formula  symmetry  system  functional  remark  energy difference ΔE with respect to the P1 arrangement having 50% dissimilar-atom pairs [meV atom⁻¹]
Ni2BrCl3  P1  P1-ordered, unlike-pair fraction 36%  MS1  doubtful: it includes the strain energy of another functional's geometry  -0.818
InGa3Al2As2Sb4  P1  P1-ordered, unlike-pair fraction 36%  DFT (PBEsol)  -  6.137
FrCs3H4O4  P1  P1 order with 40% unlike pairs  PET-MAD-S 1.6 (machine-learned potential)  -  2.349